Calculated properties

Crystal	Space group	System	Functional	Remark	Result
2H-WS2	P63/mmc	interstitial Au	r2SCAN+rVV10 with HSE06 band edges	a lower state may be missing; spin-orbit coupling matters here, and is left out; less sure for a partly filled d or f shell; a charge may not be stable	transition level above valence band (+1/0) 1.23 eV; transition level below conduction band (+1/0) 0.35 eV; transition level above valence band (0/-1) 1.26 eV; transition level below conduction band (0/-1) 0.32 eV
undoped tetragonal ZrO2 (P42/nmc) with charge-uncompensated vacancies on 1.56% of O sites	-	Zr32O63 cell, energetically most favorable orientation of this phase when held to the polar phase's (111) plane at +2% equibiaxial strain	DFT-LDA	not checked against measurements	mean optical permittivity 5.80
gas-phase DEA channel SnCl(OH)2 + e⁻ → SnCl(OH) + OH⁻	-	-	CCSD(T)//ωB97X-D3(BJ)	not checked against measurements	thermochemical threshold energy at 0 K -0.02 eV
Ge-substituted Pbca Hf0.5Zr0.5O2 (antipolar orthorhombic), Ge/(all cations) = 3.12%	-	σ = 0, single SQS configuration, Zr16Hf15GeO64	r²SCAN	not checked against measurements	energy relative to the polar Pca21 phase 2.7 meV per formula unit
4H-carborundum	-	As substituting for Si adjacent to a C vacancy, hk configuration, Si(h) and C(k) sites, total magnetic moment 1 μ_B for q = 0 and 0 μ_B for q = -1	HISS	such barriers missed their lab check, and real ones can be far lower	classical capture barrier from the configuration-coordinate curves (electron capture at charge 0) 0.10 eV; Marcus capture barrier (electron capture at charge 0) 0.02 eV
GaN(10-10), with one F on each top Ga and one H on each top N	-	band of the antisymmetric Ga-N stretch of NH bonded to three Ga (mixed with the skeletal bend at NH bonded to three Ga; skeletal bend at Ga bonded to F and three N; 11 modes per cell), 1.0 nm² cell	GGA-PBEsol	not checked against measurements; less sure, as it couples to atoms that were held; rough, from few k-points	infrared intensity (per cell, summed over both in-plane directions) 1100 km/mol
CO adsorbed on Si-terminated CoSi2(111) precovered with 2.7 Co per nm²	-	1.12 nm² cell	rev-vdW-DF2	the program warned about an electronic state	shortest bond from adsorbate C to surface Co 1.75 Å; C-O bond length within the adsorbate 1.16 Å
amorphous indium gallium oxide with an atomic In:Ga ratio of 1:2	-	O atom (bonded to 1 In and 2 Ga; 2.61 Å from the defect) at interstitial H (charge +1; as a hydroxyl; nearest metals Ga at 2.4 Å, Ga at 2.4 Å, Ga at 2.7 Å, Ga at 2.8 Å and Ga at 3.0 Å)	r²SCAN	not checked against measurements; a learned potential made the glass; includes a lasting rearrangement of the glass; without the cell's charged background, about 0.2 eV higher per unit of positive charge; with the core hole its sign may differ	initial-state O 1s binding-energy shift (relative to its element's mean in the defect-free film) 0.12 eV; initial-state O 1s binding-energy shift (relative to the same atom without the defect) -0.40 eV
CH2CHOH adsorbed on the Rh(111) surface	-	-	detailed balance with unit sticking on optB88-vdW//rev-vdW-DF2	the same calculation in rev-vdW-DF2 missed its lab check on binding energies	log10 of the desorption rate constant in s⁻¹ (200 °C) 4.3; log10 of the desorption rate constant in s⁻¹ (300 °C) 6.6; log10 of the desorption rate constant in s⁻¹ (400 °C) 8.3
amorphous InGaZnO4 of low density (5.53 g/cm³)	-	O atom (bonded to 1 In, 1 Ga and 1 Zn; 2.44 Å from the defect) at an O vacancy holding one H (charge -1; as H on metal; the missing O was bonded to 1 In and 2 Ga; nearest metals Ga at 1.6 Å, In at 2.3 Å, Ga at 2.6 Å, Zn at 3.5 Å and Ga at 3.5 Å)	HSE06 on r2SCAN geometries	such values missed their lab check; a learned potential made the glass; metals trap two of the electrons, and in HSE06 such forms are almost never as stable as charge +1; includes a lasting rearrangement of the glass	quadrupole coupling C_Q of ¹⁷O 5.38 MHz
the gas-phase reaction Ir(EtCp)(cod) → Ir(cod) + EtCp	-	cod: 1,5-cyclooctadiene	ωB97M(2)//PBE0-D3(BJ)	not checked against measurements; far from the other functionals	reaction enthalpy at 298 K 516.9 kJ/mol
(2×1)-reconstructed Si(001) slab with the remaining surface sites capped by Cl atoms	-	reaction CH3* + H* → CH4(g) (recombinative desorption) at the two atoms of one dimer (Si-CH3 and Si-H), A_cell = 2.36 nm²	RPBE//r2SCAN+rVV10	r2SCAN+rVV10 missed its lab check on barriers; the reference surface relaxed to a lower form	activation barrier 2.70 eV; reverse barrier (from the adsorbed products) 1.10 eV
interstitial La in amorphous ZrO2	-	net charge +3, mean of per-cell minimum-energy sites	r²SCAN	a learned potential made the glass	Bader charge of La 2.20 e; net spin moment 0 μB
the gas-phase dissociative electron attachment e⁻ + FeBr(CO)2 → FeBr(CO)⁻ + CO	-	-	PBE0-D3(BJ)//ωB97X-D3(BJ)	not checked against measurements; a ground state's spin is unsure	thermochemical threshold energy at 0 K -0.53 eV
zincblende gallium(III) arsenide	F-43m, no. 216	N interstitial, in the q = -1 charge state	HSE	from a small supercell, whose images affect the defect strongly	distance from N to As (the nearest As) 1.84 Å; distance from N to Ga (the nearest Ga) 1.87 Å; distance from N to Ga (the 2nd nearest Ga) 1.90 Å
Ni(CH2CHCH2)Cp adsorbed on Al/Ni-terminated NiAl(110)	-	-	rev-vdW-DF2	-	zero-point energy change on adsorption 0.02 eV; net Bader charge on the adsorbate 0.03 e; work function change on adsorption (one adsorbate per 0.94 nm²) -0.98 eV; highest harmonic wavenumber of the adsorbate 3153 cm-1
gaseous Mo(OH)2⁻	-	anion of: dihydroxomolybdenum	ωB97M-V//ωB97X-D3(BJ)	-	ground-state spin multiplicity 4
WCl5 adsorbed on a free monolayer of h-BN	-	coverage 0.74 per nm², intact	ωB97M-V//r2SCAN+rVV10	not checked against measurements	adsorption energy (negative if bound) -0.57 eV
C in place of one Co atom 0.9 Å below the Co/Si-terminated CoSi(100) surface	-	C relaxes off the site	rev-vdW-DF2	this method missed its lab check on pure metals; reference state: run without spin, though it may be magnetic	segregation energy (from the like site 4.3 Å deep, negative if this site is favored) -1.50 eV
clean Pt(111)	-	reaction MoO2Cl2 → MoO2Cl* + Cl* at a full inhibitor layer of trimethoxy(propyl)silane (bound by Si(nPr)(OMe)3 → SiC6H15O3* + ½ H2; 1.8 per nm²), less one molecule per cell,, lateral cell area 1.67 nm², under 10 Pa of gas	transition-state theory on rev-vdW-DF2//r2SCAN+rVV10	not checked against measurements; an unconfirmed saddle; the product can fall back, so it assumes a further step that takes 1 s; with estimated vibrations	log10 of the net rate per site in s⁻¹, ignoring competing reactions (250 °C) 3.2; log10 of the net rate per site in s⁻¹, ignoring competing reactions (400 °C) 0.2; log10 of the net rate per site in s⁻¹, ignoring competing reactions (550 °C) -2.2
clean Ru(0001)	-	reaction [C7H5O]* + Ru(tmm)(CO)3 → [C7H5O]Ru(tmm)(CO)2* + CO (Ru(tmm)(CO)3 = tricarbonyl(trimethylenemethane)ruthenium) at a full inhibitor layer of benzaldehyde (bound by benzaldehyde → C7H5O* + ½ H2; 2.5 per nm²), less one molecule per cell,, lateral cell area 1.57 nm², under 10 Pa of gas	transition-state theory on optB88-vdW//r2SCAN+rVV10	not checked against measurements; with estimated vibrations	log10 of the net rate per site in s⁻¹, ignoring competing reactions (150 °C) -10.8; log10 of the net rate per site in s⁻¹, ignoring competing reactions (250 °C) -9.0; log10 of the net rate per site in s⁻¹, ignoring competing reactions (350 °C) -7.7
(101) surface of α-cristobalite SiO2 with a single-silanol density of 4.9 nm⁻²	-	surface Si atom (bonded to 3 O, and to F of the adsorbate; 1.8 Å below the adsorbate-free surface's top heavy atom) beside reacted GeF4 (split into F3GeHO (with OH from the slab, with no bond to the surface) and F (on Si)), surface coverage 0.61 nm⁻²	r2SCAN+rVV10	other products may be lower	shortest bond length Si-O 1.60 Å; longest bond length Si-O 1.61 Å; bond length Si-F (to the adsorbate) 1.59 Å
the gas-phase dissociative electron attachment e⁻ + CuCp(PH3) → Cu(PH3) + Cp⁻	-	-	B2GP-PLYP-D3(BJ)//ωB97X-D3(BJ)	not checked against measurements	thermochemical threshold energy at 0 K 1.98 eV
wurtzite CoO(0001) with 5.7 bridging OH per nm² (a model of cobalt's native oxide)	-	MoCl5 adsorbed on a full inhibitor layer of butanethiol (bound by BuSH + OH* → C4H9S* + H2O; 5.7 per nm²), less one molecule per cell,, 1.40 nm² cell	rev-vdW-DF2//r2SCAN+rVV10	not checked against measurements; it binds more strongly between the inhibitors; its electronic state is in doubt; the adsorbed precursor has a lower state, perhaps behind a barrier; the adsorbed precursor is ionized, so this holds only at about one per cell; this method nearly closes the oxide's gap	molecular adsorption energy (negative if bound) -0.96 eV
clean W(110)	-	reaction Hf(NMe2)4 → C8H23HfN4* + H* (by C-H scission; Hf(NMe2)4 = tetrakis(dimethylamido)hafnium) at a full inhibitor layer of 1,3-diisopropylimidazol-2-ylidene (bound by IiPr → C9H15N2* + ½ H2; 1.3 per nm²), in-plane cell area 1.48 nm²	rev-vdW-DF2//r2SCAN+rVV10	not checked against measurements	transition-state energy (relative to the separated reactants) -0.26 eV; activation barrier (from the adsorbed state) 0.67 eV; shift of the transition-state energy by the inhibitor (inhibited less uninhibited surface, each at its best site) 2.78 eV; reaction energy (from the separated reactants to the adsorbed products) -1.39 eV
HfO2 with the monoclinic P21/c structure, Fe acceptors on 18.8% of the cation sublattice, O-site vacancies (4.69%) providing charge compensation	-	σ = 0, single SQS configuration, Hf26Fe6O61	HSE	not checked against measurements; an electronic state is unsure	mean optical permittivity 4.35
a-HfO2 slab with 6.7 surface OH per nm²	-	reaction Hf(NMe2)4 → HfC8H24N4(H)* (in which the surface's O-H bond parts, with what it took from the surface in brackets; Hf(NMe2)4 = tetrakis(dimethylamido)hafnium), lateral cell area 1.19 nm², under 10 Pa of gas	transition-state theory on ωB97M-V//r2SCAN+rVV10	r2SCAN+rVV10 missed its lab check on sticking probabilities; from a constrained structure, not a true saddle; includes a rearrangement of the surface; one patch of a glass that a learned potential made; the product can fall back, so it assumes a further step that takes 1 s; with estimated vibrations	log10 of the net rate per site in s⁻¹, ignoring competing reactions (150 °C) 4.1; log10 of the net rate per site in s⁻¹, ignoring competing reactions (250 °C) 4.1; log10 of the net rate per site in s⁻¹, ignoring competing reactions (350 °C) 3.7; log10 of the net rate per site in s⁻¹, ignoring competing reactions (450 °C) 0.6
(100) crystal plane of beta-phase ZrF4, as a surface	-	reaction Zr(NMe2)2* + 2 F* → Zr vacancy + ZrF2(NMe2)2(g) at a top Zr atom (originally bonded to 6 F), 1.54 nm² slab cell	HSE06-D3(BJ)//r2SCAN+rVV10	not checked against measurements; a state may be metastable	desorption energy of the etch product 3.64 eV
Gd,Ti-codoped m-HfO2 (P21/c), 6.25% Gd and 3.12% Ti per cation site, compensating V_O on 1.56% of O sites	-	σ = 0, single SQS configuration, Hf29Gd2TiO63	DFT-LDA	not checked against measurements	mean optical permittivity 4.98
amorphous In-Ga-Zn oxide (In:Ga:Zn = 3:1:2)	-	Ga atom (bonded to 5 O; 3.95 Å from the defect) at an O vacancy holding one H (charge -1; as H on metal; the missing O was bonded to 2 In, 1 Ga and 1 Zn; nearest metals Zn at 1.9 Å, Ga at 2.0 Å, In at 2.1 Å, In at 2.4 Å and Ga at 3.4 Å)	LAK on r2SCAN geometries	such values missed their lab check; a learned potential made the glass; it may ionize in a larger cell; metals trap two of the electrons, and in HSE06 such forms are almost never as stable as charge +1	quadrupole coupling C_Q of ⁷¹Ga -23.0 MHz
aqueous reaction Si(NHSiH3)2F-NHSiH3 + HF + HCl (Si–N cleavage, silicon nitride cluster model)	-	with 3 extra water molecules treated explicitly, 1 mol L⁻¹ preassembled etchant, via an associative pathway	ωB97M-V/SMD//B3LYP-D4	this method missed its lab check; ωB97M-V's Si-N barriers are far below those from measured etch rates	Gibbs energy barrier at 25 °C (largest rise from the reactants or any minimum reached first) 46.4 kJ/mol; log10 of the Eyring rate per bond in s⁻¹ (25 °C, 1 mol/L of preassociated etchant) 4.7
tetragonal Nb4NiSi	P4/mcc, no. 124	at the r2SCAN equilibrium geometry	r2SCAN+SOC	-	ballistic conductance per area (across the (001) plane) 0.578 ×10¹⁵ S/m²; ballistic conductance per area (across the (100) plane) 0.355 ×10¹⁵ S/m²; ballistic conductance per area (across the (110) plane) 0.363 ×10¹⁵ S/m²; ballistic conductance per area (across the (101) plane) 0.509 ×10¹⁵ S/m²; ballistic conductance per area (across the (111) plane) 0.473 ×10¹⁵ S/m²